Computed values

Calculations on tetragonal Hf5Ta3V4 in I4mm, #107 with optB88-vdW (remark: doubtful: it includes the strain energy of another functional's geometry) yield a mixing energy relative to Ta2V and Hf2V in the P4/nmm structure of 27.18 meV per atom.